Calculated properties

* trigonal PbSi₂CGe₂ (#156), +3% biaxial strain in the (11-20) plane: r²SCAN (remark: without LO-TO splitting) maximum zone-center phonon frequency (no LO-TO splitting) 694 cm-1
* rhombohedral MoTa₂N₃ (#155), +1% uniaxial strain along [0001]: PET-MAD-S 1.6 (machine-learned potential) (remark: without LO-TO splitting) maximum zone-center phonon frequency (no LO-TO splitting) 520 cm-1
* monoclinic YSeO₃F (#11): PBEsol (remark: without LO-TO splitting) maximum zone-center phonon frequency (no LO-TO splitting) 838 cm-1
* rhombohedral Hg₄BeSSe₄ (#160): r²SCAN (remark: without LO-TO splitting) maximum zone-center phonon frequency (no LO-TO splitting) 527 cm-1